HfRuI6 [#162] (biaxially strained by +0.75% in the (0001) plane) was studied in HSE06+D3, where its calculated minimum direct band gap equals 2.652 eV, its strain-induced change in total energy equals 0.074 meV atom⁻¹ and its average of the two in-plane principal stresses (tension taken as positive) equals 0.088 GPa.
Within r2SCAN+D3(BJ), RbH2I [Pmmn] (on the lattice of CsH2I) is found to have a calculated minimum direct band gap of 4.976 eV.
Within hybrid DFT (HSE06), In3Al2As3Sb2 [#160] (biaxially strained by -1.5% in the (10-10) plane) is found to have a calculated minimum direct band gap of 0.197 eV, a strain-induced change in total energy of 4.887 meV atom⁻¹ and an average of the two in-plane principal stresses (tension taken as positive) of -1.804 GPa.
Within DFT (PBEsol), InAl4Sb4As [#8] is found to have a calculated minimum direct band gap of 0.818 eV.